| Compound | Symmetry | System | Functional | Remark | Result |
|---|---|---|---|---|---|
| cubic TiAgZn2 | Fm-3m, No. 225 | - | LDA | without LO-TO splitting | maximum zone-center phonon frequency (no LO-TO splitting) 259 cm-1 |
| Zn2Ge | Fm-3m | - | HISS | without LO-TO splitting | maximum zone-center phonon frequency (no LO-TO splitting) 161 cm-1 |
| orthorhombic BeZn3SeTe2S | Pmm2, No. 25 | - | optB88-vdW | - | ΔHf -0.61 eV atom⁻¹ |
| Mg3BeAs2O | P4/mmm | - | HSE06 | - | mean atomic volume 18.7 Å³ per atom |
| Na2ZnO2 | R-3m | - | HSE06 | - | calculated Eg 0.73 eV |
| hexagonal WNi3 | P6_3/mmc, No. 194 | - | SevenNet-l3i5 (machine-learned potential) | - | θD^el 332.6 K |
| tetragonal Tl2NaInF6 | I4/m, No. 87 | - | revPBE0 | - | mean atomic volume 17.7 Å³ per atom |
| tetragonal Ba2RuN2 | I4/mmm, No. 139 | - | r²SCAN | without LO-TO splitting | maximum zone-center phonon frequency (no LO-TO splitting) 840 cm-1 |
| orthorhombic LaScC | Pmmn, No. 59 | - | PBEsol | doubtful | polarization-averaged intraband plasma energy 2.506 eV |
| rhombohedral FrOsF6 | R-3m, No. 166 | -2% biaxial strain in the (10-10) plane | HSE06 | - | calculated Eg 3.71 eV |
| SiGe | P-6m2 | +0.5% biaxial strain in the (0001) plane | PBEsol on HSE06 bands+SOC | doubtful | mean mobility of electrons over crystal directions at 300 K 209.2 cm²/Vs; average electron mobility in the strained plane at 300 K 239.7 cm²/Vs; electron mobility perpendicular to the strained plane at 300 K 148.2 cm²/Vs; orientation-averaged mobility of holes at 300 K 4094 cm²/Vs; average hole mobility in the strained plane at 300 K 5188 cm²/Vs |
| cubic BeGaB | F-43m, No. 216 | - | HSE06 | - | mean atomic volume 10.3 Å³ per atom |
| Sr4ZnIn | P4/mmm | - | r²SCAN | without LO-TO splitting | maximum zone-center phonon frequency (no LO-TO splitting) 110 cm-1 |
| rhombohedral Ni3In2Sn | R32, No. 155 | - | r2SCAN+rVV10 | - | density of states within about 0.4 eV of the Fermi energy 0.471 states/eV per atom |
| orthorhombic Zn2Cd3In2S8 | F222, No. 22 | - | optB86b-vdW | doubtful: it includes the strain energy of another functional's geometry | E_mix (ref. Zn5In2S8 and Cd5In2S8, both I-4m2) 6.827 meV per atom |
| CaTl2GeSe4 | I-42m | - | HSE06 | - | crystallographic density Dx 5.995 g cm⁻³; average nearest-neighbor distance 2.676 angstrom; lattice parameter along the a axis 8.062 angstrom; unit-cell parameter c 7.137 angstrom; average Ge-site bond length (4 nearest neighbors) 2.379 angstrom |